SrAg2Si2 (space group I4/mmm), +2% (001) biaxial strain
functional: PET-OMAD-S (machine-learned potential)
lowest zone-center optical phonon frequency (negative if imaginary): 76.30 cm-1

2H-Si, +3.6% biaxial strain parallel to (0001), zero out-of-plane strain
functional: DFT-LDA
lowest zone-center optical phonon frequency (negative if imaginary): 100.1 cm-1

Mg2Pb (space group Fm-3m)
functional: GGA-PBEsol
lowest zone-center optical phonon frequency (negative if imaginary): 180.4 cm-1

AuNiZn2 (space group Fm-3m)
functional: MACE-MPA-0 (machine-learned potential)
lowest zone-center optical phonon frequency (negative if imaginary): 104.5 cm-1

Ru3PtVSi5 (space group P4mm)
functional: MACE-MPA-0 (machine-learned potential)
lowest zone-center optical phonon frequency (negative if imaginary): -25.52 cm-1

Sn3Ge3N8 (space group R3)
functional: PET-OMat-S+D3(BJ) (machine-learned potential)
lowest zone-center optical phonon frequency (negative if imaginary): 86.50 cm-1

Gd2GaAlO6 (space group C2/m)
functional: MACE-MPA-0 (machine-learned potential)
lowest zone-center optical phonon frequency (negative if imaginary): -130.8 cm-1

PbSc2HfO6 (space group P4/mmm)
functional: SevenNet-0 (machine-learned potential)
lowest zone-center optical phonon frequency (negative if imaginary): -255.4 cm-1

HgCdSTe (space group P3m1), +1.5% uniaxial strain along [11-20], other dimensions held
functional: PET-OMAD-S (machine-learned potential)
lowest zone-center optical phonon frequency (negative if imaginary): 20.90 cm-1

MgCdSe2 (space group R3m), +1% biaxial strain in the (10-10) plane
functional: GGA-PBE
lowest zone-center optical phonon frequency (negative if imaginary): 45.03 cm-1

ScInN2 (space group P3m1)
functional: GGA-PBEsol
lowest zone-center optical phonon frequency (negative if imaginary): 121.8 cm-1
mean high-frequency relative permittivity: 6.943

hcp Cu, +2.4% (11-20) biaxial strain
functional: GFN1-xTB (tight binding)
lowest zone-center optical phonon frequency (negative if imaginary): 56.19 cm-1